At the r2SCAN level, MgV2O6 (space group C2/m, monoclinic) (biaxially strained by -0.8% in the (010) plane) shows a softest optical mode frequency at q = 0 (negative if unstable) of 110.4 cm^-1.

According to PET-OMAD-S (machine-learned potential), GaB3Sb2As2 (space group Cm) (+1% uniaxial strain along [010]) has a softest optical mode frequency at q = 0 (negative if unstable) of 68.30 cm^-1.

According to PET-OMat-S (machine-learned potential), Cu7Al (space group Fm-3m) has a softest optical mode frequency at q = 0 (negative if unstable) of 103.4 cm^-1.

According to r2SCAN, WAlO4 (space group C2/m, monoclinic) (biaxially strained by -2% in the (001) plane) has a softest optical mode frequency at q = 0 (negative if unstable) of 159.6 cm^-1.

According to PBEsol, Ag2InGaSe2Te2 (space group C2, monoclinic) (biaxially strained by +3% in the (001) plane) has a softest optical mode frequency at q = 0 (negative if unstable) of 26.88 cm^-1.

According to LDA, InAl4SbAs4 (space group R3m, rhombohedral) has a softest optical mode frequency at q = 0 (negative if unstable) of 37.93 cm^-1.

According to PET-OMat-S (machine-learned potential), Ga2AlB2Sb5 (space group R3m, rhombohedral) has a softest optical mode frequency at q = 0 (negative if unstable) of 35.79 cm^-1.

At the PET-MAD-S 1.6 (machine-learned potential) level, HfRu2P2 (space group I4/mmm, tetragonal) shows a softest optical mode frequency at q = 0 (negative if unstable) of 80.09 cm^-1.